Computed values

formula & symmetry & system & functional & remark & specific surface energy [J/m²] \\
\hline
Ge1 Se1 Sn2 Te2 & P3m1 & (11-20) surface, slab thickness = 6.4 Å & MACE-MPA-0 (machine-learned potential) & - & 0.33 \\
VMoNi4 & C2/m & (100) surface, 4.2 Å film & PET-OMat-S (machine-learned potential) & - & 2.27 \\
CsCl-type RuAl & - & (110) surface, slab thickness = 10.5 Å & GGA-PBE & doubtful: it includes the strain energy of another functional's geometry & 2.27 \\
WMo & Cmmm & (100) surface, 7.8 Å film & SevenNet-l3i5 (machine-learned potential) & - & 4.24 \\